- Cl in place of one N atom 2.1 Å below the TiN(100) surface: rev-vdW-DF2 signed vertical distance of Cl above the clean slab's top atoms -2.01 angstrom, off-site displacement of Cl 0.14 angstrom, shortest Cl–Ti distance 2.33 angstrom, Cl Bader charge -0.85 e, maximum atomic displacement d$_{max}$ in the host 0.49 angstrom
- Si-terminated CoSi$_{2}$(111) with one Co atom 0.7 Å below the surface replaced by Cl: rev-vdW-DF2 (remark: metastable, as the impurity lies over 1 eV lower away from the site) signed vertical distance of Cl above the clean slab's top atoms -0.27 angstrom, off-site displacement of Cl 0.41 angstrom, shortest Cl–Si distance 2.58 angstrom, Cl Bader charge -0.67 e, maximum atomic displacement d$_{max}$ in the host 0.95 angstrom
- subsurface interstitial Cl under the Al-terminated RuAl(100) surface, 1.4 Cl atoms/nm², most stable site up to 2.15 Å deep: rev-vdW-DF2 (remark: a host atom moved far off its site) signed vertical distance of Cl above the clean slab's top atoms -1.94 angstrom, shortest Cl–Ru distance 2.20 angstrom, shortest Cl–Al distance 2.29 angstrom, Cl Bader charge -0.93 e
- substitutional Cl atom in the top layer of Mo(100), Cl relaxes off the site: rev-vdW-DF2 (remark: run without spin, though it may be magnetic; metastable, as the impurity lies lower away from the site) signed vertical distance of Cl above the clean slab's top atoms 0.70 angstrom, off-site displacement of Cl 1.44 angstrom, shortest Cl–Mo distance 2.48 angstrom, Cl Bader charge -0.63 e, maximum atomic displacement d$_{max}$ in the host 0.35 angstrom
- single chlorine atom substituted into the tantalum lattice 2.2 Å beneath the (110) face, Cl relaxes off the site: rev-vdW-DF2 signed vertical distance of Cl above the clean slab's top atoms -2.90 angstrom, off-site displacement of Cl 0.83 angstrom, shortest Cl–Ta distance 2.48 angstrom, Cl Bader charge -0.90 e, maximum atomic displacement d$_{max}$ in the host 0.16 angstrom
- Si-terminated Mo$_{3}$Si(110) with one Mo atom 4.1 Å below the surface replaced by Cl: rev-vdW-DF2 signed vertical distance of Cl above the clean slab's top atoms -4.26 angstrom, off-site displacement of Cl 0.71 angstrom, shortest Cl–Mo distance 2.37 angstrom, shortest Cl–Si distance 2.55 angstrom, Cl Bader charge -0.76 e, maximum atomic displacement d$_{max}$ in the host 0.38 angstrom
- Cl* on Al/Sc-terminated Al$_{3}$Sc(111), 1.1 Cl atoms/nm², most stable site: rev-vdW-DF2 signed vertical distance of Cl above the clean slab's top atoms 1.78 angstrom, shortest Cl–Al distance 2.46 angstrom, shortest Cl–Sc distance 2.54 angstrom, Cl Bader charge -0.82 e
- Cl in place of one Al atom 4.1 Å below the Al/Co-terminated CoAl(110) surface: rev-vdW-DF2 signed vertical distance of Cl above the clean slab's top atoms -3.79 angstrom, off-site displacement of Cl 0.44 angstrom, shortest Cl–Co distance 2.18 angstrom, shortest Cl–Al distance 2.59 angstrom, Cl Bader charge -0.64 e, maximum atomic displacement d$_{max}$ in the host 0.19 angstrom
- Cl in place of one Rh atom 4.0 Å below the Rh(110) surface: rev-vdW-DF2 signed vertical distance of Cl above the clean slab's top atoms -4.38 angstrom, off-site displacement of Cl 0.43 angstrom, shortest Cl–Rh distance 2.33 angstrom, Cl Bader charge -0.33 e, maximum atomic displacement d$_{max}$ in the host 0.08 angstrom
- Cl in place of one Ni atom in the top plane of the ferromagnetic Ni(111) surface, Cl relaxes off the site: rev-vdW-DF2 (remark: metastable, as the impurity lies lower away from the site) signed vertical distance of Cl above the clean slab's top atoms 1.72 angstrom, off-site displacement of Cl 2.27 angstrom, shortest Cl–Ni distance 2.20 angstrom, Cl Bader charge -0.45 e, change in the slab's magnetic moment -0.5 μB, maximum atomic displacement d$_{max}$ in the host 0.06 angstrom
- one chlorine atom incorporated in MnP-type RhSi at the silicon lattice site 2.6 Å below the (011) surface terminated by silicon, axes b < a < c: rev-vdW-DF2 signed vertical distance of Cl above the clean slab's top atoms -2.54 angstrom, off-site displacement of Cl 0.10 angstrom, shortest Cl–Rh distance 2.42 angstrom, shortest Cl–Si distance 2.81 angstrom, Cl Bader charge -0.40 e, maximum atomic displacement d$_{max}$ in the host 0.54 angstrom
- Cl in place of one Ta atom 4.0 Å below the Al-terminated Al3Ta(110) surface, Cl relaxes off the site: rev-vdW-DF2 signed vertical distance of Cl above the clean slab's top atoms -3.78 angstrom, off-site displacement of Cl 0.95 angstrom, shortest Cl–Al distance 2.40 angstrom, Cl Bader charge -1.21 e, maximum atomic displacement d$_{max}$ in the host 0.27 angstrom
- Cl in place of one Si atom 5.4 Å below the Si-terminated C49-TiSi2(021) surface, axes a < c < b: rev-vdW-DF2 (remark: the real surface would probably be partly covered by its own adatoms) signed vertical distance of Cl above the clean slab's top atoms -5.36 angstrom, off-site displacement of Cl 0.10 angstrom, shortest Cl–Ti distance 2.51 angstrom, shortest Cl–Si distance 2.69 angstrom, Cl Bader charge -0.84 e, maximum atomic displacement d$_{max}$ in the host 0.54 angstrom
- one Cl atom filling a single Ti vacancy 0.2 Å beneath the Si/Ti-terminated (0001) facet of Ti$_{5}$Si$_{3}$, Cl relaxes off the site: rev-vdW-DF2 signed vertical distance of Cl above the clean slab's top atoms 1.46 angstrom, off-site displacement of Cl 2.26 angstrom, shortest Cl–Ti distance 2.43 angstrom, Cl Bader charge -0.66 e, maximum atomic displacement d$_{max}$ in the host 0.39 angstrom
- Si-terminated TaSi$_{2}$(10$\bar{1}$2) with one Ta atom 0.8 Å below the surface replaced by Cl, Cl relaxes off the site: rev-vdW-DF2 (remark: metastable, as the impurity lies over 1 eV lower away from the site) signed vertical distance of Cl above the clean slab's top atoms 0.25 angstrom, off-site displacement of Cl 1.68 angstrom, shortest Cl–Si distance 2.20 angstrom, Cl Bader charge -0.71 e, maximum atomic displacement d$_{max}$ in the host 1.10 angstrom
- single chlorine atom substituted into the copper lattice 1.8 Å beneath the (100) face: rev-vdW-DF2 (remark: metastable, as the impurity lies over 1 eV lower away from the site) signed vertical distance of Cl above the clean slab's top atoms -1.85 angstrom, off-site displacement of Cl 0.10 angstrom, shortest Cl–Cu distance 2.54 angstrom, Cl Bader charge -0.55 e, maximum atomic displacement d$_{max}$ in the host 0.20 angstrom
- Si-terminated ZrSi$_{2}$(021) with one Zr atom 1.1 Å below the surface replaced by Cl, axes c < a < b, Cl relaxes off the site: rev-vdW-DF2 (remark: metastable, as the impurity lies over 1 eV lower away from the site) signed vertical distance of Cl above the clean slab's top atoms -2.37 angstrom, off-site displacement of Cl 1.29 angstrom, shortest Cl–Si distance 2.13 angstrom, Cl Bader charge -0.85 e, maximum atomic displacement d$_{max}$ in the host 0.57 angstrom
- Cl incorporated interstitially just under the mixed Al–Ir termination of IrAl(110), 2.0 Cl atoms/nm², most stable site 2.15 to 4.3 Å deep: rev-vdW-DF2 (remark: a whole plane shifted sideways, so it may depend on the slab's size) signed vertical distance of Cl above the clean slab's top atoms -2.70 angstrom, shortest Cl–Ir distance 2.19 angstrom, shortest Cl–Al distance 2.19 angstrom, Cl Bader charge -0.89 e